rev-vdW-DF2 gives the reaction Ti(N(CH3)2)3(Cp)* → Ti(N(CH3)2)2(Cp)* + N(CH3)2* on N/Ti-terminated TiN(100) a r(Ti···N) of the scissile bond in the transition structure of 2.78 angstrom, a magnitude of the imaginary frequency at the transition state in the rigid-slab approximation of 148 cm-1, a Q_ads^TS (Bader, net) of -0.49 e and a zero-point energy correction to the forward activation energy of 0.03 eV.

rev-vdW-DF2 gives the reaction Ti(N(CH3)2)2Cl2* → Ti(N(CH3)2)Cl2* + N(CH3)2* on Si-terminated C54-TiSi2(111) a r(Ti···N) of the scissile bond in the transition structure of 3.17 angstrom, a magnitude of the imaginary frequency at the transition state in the rigid-slab approximation of 109 cm-1, a Q_ads^TS (Bader, net) of -0.99 e and a zero-point energy correction to the forward activation energy of -0.04 eV.